α-arsenic selenide, substitutional chromium impurity at the arsenic site, 4e Wyckoff site, 3 Se neighbours, mean distance 2.42 Å; r²SCAN+rVV10; d_NN(Cr–Se) at q = 0 2.41 angstrom; Δr(Cr) from the lattice site, q = 0 0.42 angstrom; d_NN(Cr–Se) at q = -1 2.54 angstrom; Δr(Cr) from the lattice site, q = -1 0.40 angstrom